{"formula": "orthorhombic CoLa2O4", "xc": "r2SCAN+U", "largest atomic moment [μB]": 2.48, "magnetisation [T]": 0.00, "lead of parallel spins over the best other order [meV per magnetic atom]": -80, "measured": "ordered moment 2.9 μB (for Co)"}
{"formula": "lead magnesium oxide Pb2MgO5", "sg": "#63", "xc": "DFT-r2SCAN", "density [g/cm³]": 7.40, "energy above competing phases [meV/atom]": 48, "cohesive energy [eV/atom]": 4.13}
{"formula": "Ni4FeS4", "sg": "I-42m", "xc": "DFT-r2SCAN", "largest atomic moment [μB]": 2.54, "magnetisation [T]": 0.01, "size of the spin polarisation at Fermi level [%]": 68, "lead of parallel spins over the best other order [meV per magnetic atom]": 29}
{"formula": "zirconium copper silicide Zr3Cu4Si2", "sg": "#189", "xc": "DFT-r2SCAN", "formation energy [eV/atom]": -0.6}